Calculated properties

According to HISS, chlorine substituting for oxygen in amorphous gallium zinc oxide with Ga:Zn = 2:1 (mean of the values at the individual sites) (remark: a learned potential made the glass; not checked against measurements; some of its traps are shallow in r2SCAN, and may ionise in a larger cell) has a transition level below conduction band (+1/-1) of 0.14 eV.